Computed values

formula & space group & case & functional & remark & result \\
\hline
triclinic Zr15OsO32 & P1 & - & r²SCAN & - & volume per atom 11.8 Å³ per atom \\
rhombohedral Mg3WO6 & R-3 & (12-32) surface & r²SCAN & - & surface energy γ 1.18 J/m2 \\
BaLaTi2O6 & P4/mmm & - & r²SCAN & - & volume per atom 12.5 Å³ per atom \\
trigonal Nb2W3Mo4 & P-3m1 & (0001) surface & r²SCAN & - & surface energy γ 3.29 J/m2 \\
WGe2 & I4/mmm & - & r²SCAN & - & volume per atom 15.1 Å³ per atom \\
cubic V3Co & Pm-3n & (111) surface, no spin & r²SCAN & - & surface energy γ 3.28 J/m2 \\
CdSiN2 & I-42d & - & HSE & - & calculated Eg 3.06 eV \\
orthorhombic rubidium manganate(VI) & Pnma & - & r²SCAN & the magnetic order is undecided & total magnetic moment per atom 0.14 Bohr magnetons per atom \\
tetragonal BeCdSn2As4 & I-4 & - & r²SCAN+rVV10 & - & ρ_calc 5.51 g/cc; decomposition energy (negative if stable) 22 meV/atom; cohesive energy per atom 3.25 eV/atom \\
cubic Ni3RhSi8 & Pm-3m & (210) surface, no spin & RPBE & - & surface energy γ 1.15 J/m2 \\
monoclinic Mn6AlSi & C2/m & (100) surface & r²SCAN & - & surface energy γ 1.74 J/m2 \\
rhombohedral CaSn4Te5 & R-3m & - & HSE & - & calculated minimum direct energy gap 0.59 eV \\
orthorhombic Zr2TaC2 & Fddd & - & r²SCAN & - & formation energy from the elements -0.83 eV/atom \\
Ac3CoO6 & Cmc21 & - & r²SCAN & - & frequency of the softest optical mode at the Brillouin-zone center 55 cm-1 \\
Y6As5Se & C2/m & - & r²SCAN & - & total magnetic moment per atom 0.00 Bohr magnetons per atom \\
tetragonal Mn5Cd2Si & I4/mmm & - & r²SCAN & - & calculated Eg 0.00 eV \\
LiGeSbTe3 & Imm2 & - & r²SCAN+rVV10 & - & ρ_calc 5.89 g/cc; decomposition energy (negative if stable) 36 meV/atom; cohesive energy per atom 3.00 eV/atom; DOS at the Fermi level 0.04 per eV per atom \\
La3CuSiS7 & P63 & (10-10) surface & r²SCAN & - & VBM depth below vacuum 5.57 eV \\
normal spinel Mg2TiO4 & Fd-3m & no spin & r²SCAN & - & volume per atom 10.5 Å³ per atom \\
orthorhombic Ca2In2O5 & Ima2 & - & r²SCAN & - & ρ_calc 5.08 g/cc; decomposition energy (negative if stable) 101 meV/atom; cohesive energy per atom 4.95 eV/atom \\
Zn2Si2AsP3 & C2 & (30-1) surface & r²SCAN+rVV10 & - & surface energy γ 1.10 J/m2 \\
tetragonal Sc2Ni2In & P4/mbm & elements: metals & GGA-PBEsol & - & minimum site-exchange energy of two unlike atoms 1.50 eV \\
tetragonal Zr5TaSi4 & P4/m & - & r²SCAN+rVV10 & - & formation energy from the elements -0.92 eV/atom \\
tetragonal ordered Mg0.5Hg0.5Se & I-42d & - & an optimally tuned hybrid (PBE-based, with a spin-orbit correction) & - & calculated difference between the minimum direct gap and the fundamental gap with the optimally tuned hybrid functional 0.00 eV \\